Relaxed structures from a DFT study of these cases:
- (tert-butylimido)tris(dimethylamido)tantalum adsorbed on bare Cu(111)
- the reaction Ta(NtBu)(NMe2)3 → Ta(NtBu)(NMe2)2* + NMe2* (Ta(NtBu)(NMe2)3 = (tert-butylimido)tris(dimethylamido)tantalum) on bare Cu(111)
- the reaction Ta(NtBu)(NMe2)3 → C10H26N4Ta* + H* (by C-H scission; Ta(NtBu)(NMe2)3 = (tert-butylimido)tris(dimethylamido)tantalum) on bare Cu(111)

They can include metastable forms and reference structures, such as a clean host or a free molecule. Learned potentials proposed many of the starting structures, and made any amorphous part.

A slab (C10Cu108H27N4Ta), relaxed in r2SCAN+rVV10 with the first 54 atoms held:
150
Lattice="13.0813 0 0 -6.5407 11.3288 0 0 0 30" pbc="T T F"
Cu 2.907 0 6
Cu 7.267 0 6
Cu 11.628 0 6
Cu 0.727 1.259 6
Cu 5.087 1.259 6
Cu 9.448 1.259 6
Cu -1.454 2.518 6
Cu 2.907 2.518 6
Cu 7.267 2.518 6
Cu 0.727 3.776 6
Cu 5.087 3.776 6
Cu 9.448 3.776 6
Cu -1.454 5.035 6
Cu 2.907 5.035 6
Cu 7.267 5.035 6
Cu -3.634 6.294 6
Cu 0.727 6.294 6
Cu 5.087 6.294 6
Cu -1.454 7.552 6
Cu 2.907 7.552 6
Cu 7.267 7.552 6
Cu -3.634 8.811 6
Cu 0.727 8.811 6
Cu 5.087 8.811 6
Cu -5.814 10.07 6
Cu -1.454 10.07 6
Cu 2.907 10.07 6
Cu 1.454 0 8.056
Cu 5.814 0 8.056
Cu 10.174 0 8.056
Cu -0.727 1.259 8.056
Cu 3.634 1.259 8.056
Cu 7.994 1.259 8.056
Cu 1.454 2.518 8.056
Cu 5.814 2.518 8.056
Cu 10.174 2.518 8.056
Cu -0.727 3.776 8.056
Cu 3.634 3.776 8.056
Cu 7.994 3.776 8.056
Cu -2.907 5.035 8.056
Cu 1.454 5.035 8.056
Cu 5.814 5.035 8.056
Cu -0.727 6.294 8.056
Cu 3.634 6.294 8.056
Cu 7.994 6.294 8.056
Cu -2.907 7.552 8.056
Cu 1.454 7.552 8.056
Cu 5.814 7.552 8.056
Cu -5.087 8.811 8.056
Cu -0.727 8.811 8.056
Cu 3.634 8.811 8.056
Cu -2.907 10.07 8.056
Cu 1.454 10.07 8.056
Cu 5.814 10.07 8.056
Cu 2.181 1.262 10.076
Cu 6.538 1.255 10.095
Cu 10.907 1.264 10.11
Cu -0.006 2.522 10.082
Cu 4.36 2.514 10.097
Cu 8.721 2.515 10.086
Cu 2.176 3.776 10.098
Cu 6.537 3.77 10.093
Cu -0.016 5.032 10.123
Cu 4.366 5.032 10.094
Cu 8.718 5.027 10.084
Cu -2.173 6.29 10.138
Cu 2.19 6.293 10.081
Cu 6.536 6.291 10.09
Cu -0.02 7.547 10.121
Cu -4.363 7.559 10.082
Cu 4.369 7.557 10.093
Cu -2.166 8.782 10.137
Cu 2.179 8.807 10.093
Cu 6.543 8.827 10.11
Cu -4.372 10.077 10.101
Cu -0.005 10.067 10.094
Cu 4.363 10.085 10.114
Cu -2.185 11.32 10.095
Cu 2.179 11.326 10.097
Cu 6.533 11.323 10.089
Cu -2.162 3.794 10.157
Cu 2.903 0.008 12.127
Cu 7.254 -0.001 12.131
Cu 5.084 1.249 12.133
Cu 0.733 1.262 12.086
Cu 9.432 1.264 12.111
Cu 2.912 2.511 12.128
Cu 7.253 2.51 12.132
Cu 0.743 3.75 12.137
Cu 5.083 3.767 12.138
Cu 9.423 3.76 12.118
Cu 2.929 5.022 12.13
Cu 7.236 5.019 12.13
Cu 0.807 6.289 12.075
Cu 5.083 6.292 12.136
Cu 9.356 6.288 12.072
Cu 2.926 7.562 12.128
Cu 7.238 7.555 12.115
Cu -3.656 8.817 12.106
Cu 0.732 8.826 12.119
Cu 5.078 8.817 12.136
Cu -1.46 10.069 12.14
Cu 2.903 10.072 12.127
Cu 11.628 0.015 12.201
Cu -1.438 2.511 12.179
Cu 7.254 10.086 12.212
Cu -1.455 5.024 12.293
Cu -1.475 7.556 12.3
N -1.449 6.284 13.858
H -3.558 6.224 14.193
H 0.668 6.328 14.159
H 2.663 11.097 14.366
Ta 0.263 0.482 14.545
H 9.609 2.257 14.602
H 3.112 1.195 14.713
C -2.609 6.212 14.749
C -0.274 6.326 14.729
H -4.011 8.769 14.685
H 6.791 7.964 14.895
H -3.635 10.459 14.998
H 3.047 2.906 15.089
N -5.695 9.975 15.053
N 11.679 0.613 15.153
H 5.483 9.108 15.232
H -2.593 5.286 15.341
C -4.301 9.644 15.287
C 2.727 1.915 15.442
H -0.249 5.45 15.391
H -2.622 7.062 15.445
H -0.276 7.232 15.352
C 2.917 10.957 15.424
N 1.279 1.852 15.548
C 6.524 8.876 15.45
H 3.345 9.96 15.539
C 9.822 2.095 15.665
C 10.44 0.71 15.877
H 10.511 2.878 15.991
H 1.989 11.012 15.999
H 8.887 2.193 16.221
H 1.144 3.846 16.179
H -4.13 9.405 16.346
H 3.205 1.719 16.412
H -0.299 2.859 16.488
C 0.789 2.851 16.476
H 6.633 8.664 16.523
C 10.758 0.504 17.368
H 1.156 2.66 17.494
H 4.663 10.849 17.523
H 11.463 1.261 17.716
H 9.844 0.575 17.963

A slab (C10Cu108H27N4Ta), relaxed in r2SCAN+rVV10 with the first 54 atoms held:
150
Lattice="13.0813 0 0 -6.5407 11.3288 0 0 0 30" pbc="T T F"
Cu 2.907 0 6
Cu 7.267 0 6
Cu 11.628 0 6
Cu 0.727 1.259 6
Cu 5.087 1.259 6
Cu 9.448 1.259 6
Cu -1.454 2.518 6
Cu 2.907 2.518 6
Cu 7.267 2.518 6
Cu 0.727 3.776 6
Cu 5.087 3.776 6
Cu 9.448 3.776 6
Cu -1.454 5.035 6
Cu 2.907 5.035 6
Cu 7.267 5.035 6
Cu -3.634 6.294 6
Cu 0.727 6.294 6
Cu 5.087 6.294 6
Cu -1.454 7.552 6
Cu 2.907 7.552 6
Cu 7.267 7.552 6
Cu -3.634 8.811 6
Cu 0.727 8.811 6
Cu 5.087 8.811 6
Cu -5.814 10.07 6
Cu -1.454 10.07 6
Cu 2.907 10.07 6
Cu 1.454 0 8.056
Cu 5.814 0 8.056
Cu 10.174 0 8.056
Cu -0.727 1.259 8.056
Cu 3.634 1.259 8.056
Cu 7.994 1.259 8.056
Cu 1.454 2.518 8.056
Cu 5.814 2.518 8.056
Cu 10.174 2.518 8.056
Cu -0.727 3.776 8.056
Cu 3.634 3.776 8.056
Cu 7.994 3.776 8.056
Cu -2.907 5.035 8.056
Cu 1.454 5.035 8.056
Cu 5.814 5.035 8.056
Cu -0.727 6.294 8.056
Cu 3.634 6.294 8.056
Cu 7.994 6.294 8.056
Cu -2.907 7.552 8.056
Cu 1.454 7.552 8.056
Cu 5.814 7.552 8.056
Cu -5.087 8.811 8.056
Cu -0.727 8.811 8.056
Cu 3.634 8.811 8.056
Cu -2.907 10.07 8.056
Cu 1.454 10.07 8.056
Cu 5.814 10.07 8.056
Cu 4.359 -0.001 10.087
Cu 6.549 1.232 10.109
Cu 2.181 1.258 10.093
Cu 10.909 1.256 10.073
Cu -0.001 2.518 10.092
Cu 4.358 2.518 10.087
Cu 8.727 2.541 10.102
Cu 2.179 3.773 10.096
Cu 6.535 3.77 10.08
Cu 10.872 3.772 10.148
Cu -0.005 5.03 10.089
Cu 4.356 5.036 10.091
Cu 8.73 5.01 10.14
Cu -2.177 6.289 10.087
Cu 2.174 6.285 10.089
Cu 6.541 6.305 10.099
Cu 8.711 7.55 10.101
Cu 0.011 7.567 10.117
Cu 4.37 7.558 10.099
Cu -2.179 8.804 10.084
Cu 2.18 8.808 10.096
Cu 6.542 8.815 10.062
Cu -4.367 10.063 10.106
Cu 0.013 10.084 10.139
Cu 4.351 10.063 10.127
Cu -6.535 11.317 10.107
Cu 2.165 11.325 10.109
Cu 2.891 0.002 12.13
Cu 11.619 0.019 12.119
Cu 0.735 1.255 12.131
Cu 5.058 1.263 12.11
Cu 9.483 1.284 12.069
Cu -1.425 2.508 12.125
Cu 2.902 2.516 12.139
Cu 7.25 2.521 12.1
Cu 0.73 3.774 12.127
Cu 5.077 3.769 12.121
Cu 2.901 5.019 12.139
Cu 7.232 5.039 12.1
Cu -1.442 5.052 12.119
Cu -3.624 6.307 12.106
Cu 0.733 6.289 12.132
Cu 5.069 6.266 12.133
Cu 2.922 7.514 12.1
Cu -1.444 7.558 12.129
Cu -3.618 8.806 12.133
Cu -1.496 10.066 12.1
Cu 7.263 7.552 12.161
Cu 0.745 8.821 12.191
Cu 5.101 8.794 12.163
Cu 2.903 10.047 12.164
Cu 7.268 10.059 12.172
Cu 7.269 0.06 12.288
Cu 9.427 3.754 12.391
H 6.549 8.801 13.114
C 1.572 10.03 13.972
H 2.646 10.065 14.207
N 0.887 11.218 14.308
N 9.37 3.808 14.441
H 1.121 9.121 14.388
H 7.528 4.868 14.508
H 5.914 3.075 14.632
H -0.904 10.103 14.551
Ta 8.521 1.805 14.667
H -1.693 3.212 14.677
H -1.951 4.97 14.695
H 8.967 5.884 14.662
H 5.023 10.535 14.659
H 5.5 0.493 14.927
H 12.411 0.742 14.869
C 8.536 4.91 14.934
C 10.712 4.001 15.007
C -0.379 10.96 14.998
C 5.422 11.229 15.404
N 9.839 1.067 15.581
C 6.005 2.969 15.721
H 8.45 4.865 16.029
H 6.209 10.713 15.961
N 7.252 2.315 16.087
H 5.14 2.387 16.065
H 10.666 3.986 16.105
H -0.184 10.737 16.055
H 5.937 3.971 16.162
C 10.854 0.384 16.341
H 3.254 9.813 16.335
H -1.118 2.168 16.893
C 3.676 10.513 17.056
C 11.45 1.34 17.382
C 7.35 2.13 17.521
H 4.425 9.985 17.65
H 2.875 10.844 17.721
H 8.294 1.655 17.774
H 6.526 1.504 17.889
H 12.171 0.809 18.007
H 10.668 1.748 18.025
H 7.286 3.093 18.044
